compound & system & theory & remark & result \\
\hline
amorphous In-Ga-Zn oxide (In:Ga:Zn = 1:2:1) & O atom (neighbours Ga at 1.91 Å (which has 3 O), In at 2.16 Å (6 O), In at 2.26 Å (5 O); 2.95 Å from the defect) at an O vacancy (charge +1; the missing O was bonded to 1 In, 2 Ga and 1 Zn; nearest metals Ga at 1.8 Å, In at 1.9 Å, Ga at 2.5 Å, Zn at 2.6 Å and Ga at 3.8 Å) & DFT (r2SCAN) & a learned potential made the glass; this form is never the stable one in HSE06 & net s spin on the atom (in its PAW sphere) 0.006 electrons; net p spin on the atom (in its PAW sphere) 0.069 electrons \\
amorphous Ga-Zn-O with Ga:Zn = 1:5 & Zn atom (neighbours O at 1.86, 1.99, 2.05 and 2.11 Å; nearest metal Zn at 2.82 Å; 3.46 Å from the defect) at an O vacancy holding two H (charge +1; as two H on metals; the missing O was bonded to 2 Ga and 1 Zn; nearest metals Ga at 1.7 Å, Zn at 1.8 Å, Ga at 2.9 Å, Zn at 3.5 Å and Zn at 3.5 Å) & HSE06 on r2SCAN geometries & a learned potential made the glass; this form is never the stable one in HSE06 & net s spin on the atom (in its PAW sphere) 0.000 electrons; net p spin on the atom (in its PAW sphere) 0.001 electrons; net d spin on the atom (in its PAW sphere) 0.004 electrons \\